Simulation summary

Task: estimate the PBEsol result for the band of the twist of CH2 bonded to C and N (mixed with the wag of CH2 bonded to C and N; one mode per cell) at the reacting site after the step (O)2Hf(NEtMe)2* + H2O → (O)2Hf(NEtMe)(OH)* + HNEtMe (earlier: Hf(NEtMe)4 binds at O-H and loses NEtMe as HNEtMe, then the grafted group loses NEtMe as HNEtMe to another O-H) on SiO₂ (amorphous, surface OH: 4.1 nm⁻²) (supercell cross-section 1.5 nm²) (remark: not checked against measurements; one small patch, and a learned potential made the glass; the product may have lower forms; rough, from few k-points).
Answer: absolute IR intensity A per cell (E ∥ surface, both directions summed) 7.4 km/mol